Calculated properties

r2SCAN+rVV10 gives Cd$_{4}$I$_{5}$Cl (space group P3m1) a density of 5.40 g/cm³, an energy above competing phases of 40 meV/atom and a cohesive energy of 2.10 eV/atom.

DFT (r2SCAN) gives InAl$_{3}$As$_{4}$ (space group I$\bar{4}$2m) a density of 4.27 g/cm³, an energy above competing phases of 5 meV/atom and a cohesive energy of 3.64 eV/atom.

DFT-PBE predicts that ZrTiCu$_{2}$ (space group P3m1) has a density of 6.98 g/cm³, an energy above competing phases of 58 meV/atom, a cohesive energy of 4.74 eV/atom and a states at Fermi level of 0.94 per eV per atom.

DFT (r2SCAN) gives LiYCu$_{2}$O$_{4}$ (space group I4$_{1}$/a) a density of 5.55 g/cm³ and a cohesive energy of 4.68 eV/atom.

DFT-PBE predicts that B$_{2}$O$_{3}$ (space group C2) (nonmagnetic calculation) has a density of 0.81 g/cm³ and a cohesive energy of 6.75 eV/atom. As measured, B2O3 (amorphous, vitreous) has a density of 1.81 g/cm³. As measured, B2O3 (phase not stated) has a cohesive energy of 3145.7 kJ/mol (298 K, standard enthalpy of atomisation).

DFT (r2SCAN) predicts that KTcF6 (space group R-3) has a density of 3.57 g/cm³, an energy above competing phases of -44 meV/atom and a cohesive energy of 4.15 eV/atom.

DFT (r2SCAN) predicts that Ni3Se2S (space group Cmcm) has a density of 6.56 g/cm³, an energy above competing phases of 12 meV/atom and a cohesive energy of 4.04 eV/atom.

r2SCAN+rVV10 gives chalcopyrite TlAgS$_{2}$ a density of 6.18 g/cm³, an energy above competing phases of 21 meV/atom and a cohesive energy of 3.12 eV/atom.

DFT (r2SCAN) predicts that LiCuNi2O4 (space group P-1) has a density of 5.85 g/cm³, a cohesive energy of 4.50 eV/atom and a states at Fermi level of 0.184 per eV per atom.

DFT (r2SCAN) predicts that Mn$_{2}$HfSb (space group I4/mmm) has a density of 9.18 g/cm³, an energy above competing phases of 167 meV/atom, a cohesive energy of 3.99 eV/atom and a states at Fermi level of 0.65 per eV per atom.

rev-vdW-DF2 gives AgAuCl4 (space group P4/mbm) a density of 5.16 g/cm³.

DFT (r2SCAN) gives TaNb$_{2}$Au$_{2}$ (space group I4/mmm) (nonmagnetic calculation) a density of 14.31 g/cm³, a cohesive energy of 5.71 eV/atom and a states at Fermi level of 0.68 per eV per atom.

r2SCAN+D4 predicts that YCuTeS (space group Pnma) has a density of 5.35 g/cm³ and an energy above competing phases of 50 meV/atom.

DFT-PBE gives KMnF$_{4}$ (space group I$\bar{4}$) a density of 2.72 g/cm³ and a cohesive energy of 4.19 eV/atom.

r2SCAN+rVV10 predicts that Sr2Fe2O5 (space group I4/mmm) has a density of 5.17 g/cm³ and a cohesive energy of 5.43 eV/atom.

DFT (r2SCAN) gives Co$_{2}$NbGa (space group Fm$\bar{3}$m) a density of 8.96 g/cm³, an energy above competing phases of -117 meV/atom, a cohesive energy of 5.03 eV/atom and a states at Fermi level of 0.20 per eV per atom.

DFT (r2SCAN) predicts that orthorhombic Ti$_{3}$Sn has a density of 6.04 g/cm³, an energy above competing phases of -52 meV/atom, a cohesive energy of 4.67 eV/atom and a states at Fermi level of 0.55 per eV per atom. Measurements on Ti3Sn (P63/mmc) find a density of 6 g/cm³.

DFT (r2SCAN) predicts that MgTi$_{2}$Se$_{4}$ (space group Fd$\bar{3}$m) has a density of 4.47 g/cm³, an energy above competing phases of 52 meV/atom, a cohesive energy of 4.37 eV/atom and a states at Fermi level of 0.50 per eV per atom.

DFT (r2SCAN) gives Ni$_{6}$Be$_{3}$Si (space group P4/mmm) a density of 7.22 g/cm³, an energy above competing phases of 15 meV/atom, a cohesive energy of 4.84 eV/atom and a states at Fermi level of 0.28 per eV per atom.

DFT-PBE predicts that BaMg$_{2}$Ag$_{2}$ (space group I4/mmm) has a density of 4.92 g/cm³, an energy above competing phases of -14 meV/atom, a cohesive energy of 2.23 eV/atom and a states at Fermi level of 0.55 per eV per atom.

DFT (r2SCAN) predicts that Hf$_{5}$Ni$_{12}$ (space group I$\bar{4}$m2) has a density of 11.30 g/cm³, an energy above competing phases of 134 meV/atom, a cohesive energy of 5.52 eV/atom and a states at Fermi level of 0.57 per eV per atom.

r2SCAN+rVV10 gives Ba2TaO3N (space group I4mm) a density of 7.59 g/cm³, an energy above competing phases of 81 meV/atom and a cohesive energy of 6.47 eV/atom.

r2SCAN+U gives Fe3CrO6 (space group C2/m) a density of 4.79 g/cm³ and an energy above competing phases of 47 meV/atom.

DFT (r2SCAN) predicts that PrB$_{2}$O$_{4}$Cl (space group P$\bar{1}$) has a density of 4.11 g/cm³ and an energy above competing phases of -7 meV/atom.